DFT results

HSE06 hybrid DFT gives HgCd2(0 0 1) (space group I4/mmm) (17.3 Å thick) a work function φ of 3.62 eV. WC gives the (110) surface of RuB (space group I41md) (9.0 Å film) a work function φ of 4.13 eV.